{"formula": "Ag5Sn", "sg": "P-62m", "xc": "SG4", "average volume per atom [Å3/atom]": 17.6}
{"formula": "dinickel silicide", "sg": "Pmmn, No. 59", "expt.": "Ni2Si (anti-PbCl2 type, low-temperature form, Pnma): formation enthalpy -132 kJ/mol (298 K)", "xc": "r2SCAN meta-GGA", "enthalpy of formation [eV/atom]": -0.48}